## BaNi9As5 (#194)
r2SCAN meta-GGA results
stiffness matrix element C11: 225 GPa
stiffness matrix element C12: 101 GPa
stiffness matrix element C13: 112 GPa
stiffness matrix element C33: 210 GPa
stiffness matrix element C44: 63.1 GPa